At the r2SCAN with HSE06 band edges level, Li on Sr's site in Sr4Nb2O9 in P63/m (site 4f at 1/3 2/3 0.14, in the growth that favours it most) (remark: further charges may be stable) shows a midgap formation energy of 0.58 eV.
According to r2SCAN+rVV10 with HSE06 band edges, substitutional Se on the Te site in hexagonal gallium telluride (in the growth environment that most promotes this defect) has a midgap formation energy of 0.10 eV.